{"compound": "Nb₃₆PtSi₂₃", "space_group": "Pmm2", "system": "(110) slab", "method": "r2SCAN", "surface energy γ [J/m2]": 2.23}
{"compound": "SiC₆P₂H₁₈Cl₄", "space_group": "P2₁/c", "system": "(001) slab", "method": "r²SCAN+rVV10", "surface energy γ [J/m2]": 0.12}
{"compound": "RbLaSe₄", "space_group": "P4/nbm", "system": "(111) slab", "method": "r²SCAN+rVV10", "surface energy γ [J/m2]": 0.50}
{"compound": "Ca₂SiN₂", "space_group": "P4₂/mbc", "system": "(110) slab", "method": "r2SCAN", "surface energy γ [J/m2]": 0.94}
{"compound": "BaGdO3", "space_group": "R-3c", "system": "(11-20) surface", "method": "r2SCAN", "surface energy γ [J/m2]": 0.60}
{"compound": "Ca₄MgCu", "space_group": "F4̄3m", "system": "(110) slab", "method": "r2SCAN", "surface energy γ [J/m2]": 0.64}
{"compound": "Sc₂Au₂Sn", "space_group": "P4/mbm", "system": "(210) slab", "method": "r²SCAN+rVV10", "surface energy γ [J/m2]": 1.46}
{"compound": "galena (PbS)", "system": "(100) slab", "method": "r2SCAN", "surface energy γ [J/m2]": 0.25}
{"compound": "Cs₁₆Hg₇CdI₈Br₂₄", "space_group": "Cm", "system": "(100) slab", "method": "r2SCAN", "surface energy γ [J/m2]": 0.09}
{"compound": "Zr4BN2", "space_group": "Cmmm", "system": "(110) surface", "method": "r2SCAN", "surface energy γ [J/m2]": 2.26}
{"compound": "Lu₂Ge₂O₇", "space_group": "C2/m", "system": "(110) slab", "method": "r2SCAN", "surface energy γ [J/m2]": 1.06}
{"compound": "LaIn₄", "space_group": "Cmmm", "system": "(151) slab", "method": "r2SCAN", "surface energy γ [J/m2]": 0.63}
{"compound": "BaCaSi", "space_group": "Pnma", "system": "(100) slab", "method": "r2SCAN", "surface energy γ [J/m2]": 0.58}
{"compound": "Zr₂Nb₂Pt", "space_group": "I4/mmm", "system": "(110) slab", "method": "r²SCAN+rVV10", "surface energy γ [J/m2]": 2.18}
{"compound": "CuNbO3", "space_group": "C2/m", "system": "(11-1) surface", "method": "r2SCAN", "surface energy γ [J/m2]": 0.72}
{"compound": "Ni₂TiSn", "space_group": "Fm3̄m", "system": "(331) slab, nonmagnetic calculation", "method": "r2SCAN", "surface energy γ [J/m2]": 1.70}
{"compound": "KAg₂TaSe₄", "space_group": "Ama2", "system": "(140) slab", "method": "r²SCAN+rVV10", "surface energy γ [J/m2]": 0.23}
{"compound": "Y₄PbS₂", "space_group": "Cmcm", "system": "(023) slab", "method": "r²SCAN+rVV10", "surface energy γ [J/m2]": 1.10}
{"compound": "Cu₃Al₂", "space_group": "R3̄m", "system": "(112̄0) slab", "method": "r2SCAN", "surface energy γ [J/m2]": 1.32}
{"compound": "Hf₂Rh₃In₂", "space_group": "R3m", "system": "(112̄0) slab", "method": "r2SCAN", "surface energy γ [J/m2]": 1.67}
{"compound": "ordered GeSe₀.₅S₀.₅", "space_group": "Pmc2₁", "system": "(010) slab", "method": "r²SCAN+D4", "surface energy γ [J/m2]": 0.29}
{"compound": "Ni₃RhGe₄", "space_group": "Pm", "system": "(001) slab, nonmagnetic calculation", "method": "r2SCAN", "surface energy γ [J/m2]": 1.63}
{"compound": "Sc6Ru7Al16", "space_group": "Fm-3m", "system": "(331) surface", "method": "r²SCAN+rVV10", "surface energy γ [J/m2]": 2.04}
{"compound": "CaV₃O₈", "space_group": "C2/m", "system": "(112̄) slab", "method": "r²SCAN+U", "surface energy γ [J/m2]": 0.47}
{"compound": "Heusler ScNi₂Ga", "system": "(110) slab, nonmagnetic calculation", "method": "r2SCAN", "surface energy γ [J/m2]": 1.49}
{"compound": "Ti₄SiC₂", "space_group": "Cmcm", "system": "(023) slab", "method": "r²SCAN+rVV10", "surface energy γ [J/m2]": 2.59}
{"compound": "BaSr₃Hf₄O₁₂", "space_group": "Pm", "system": "(001) slab", "method": "r2SCAN", "surface energy γ [J/m2]": 1.46}
{"compound": "LaSnO", "space_group": "P4/nmm", "system": "(201) slab", "method": "r²SCAN+rVV10", "surface energy γ [J/m2]": 0.88}
{"compound": "Sb₁₇S₂₇", "space_group": "P1", "system": "(001) slab", "method": "r2SCAN", "surface energy γ [J/m2]": 0.12}
{"compound": "Ni₃Cu₄Zn", "space_group": "C2/m", "system": "(101) slab", "method": "r2SCAN", "surface energy γ [J/m2]": 1.74}
{"compound": "Ba₆Y₂Al₄O₁₅", "space_group": "P2/c", "system": "(101) slab", "method": "r2SCAN", "surface energy γ [J/m2]": 1.08}
{"compound": "Nb₅V₂", "space_group": "I4/mmm", "system": "(107) slab", "method": "r2SCAN", "surface energy γ [J/m2]": 2.18}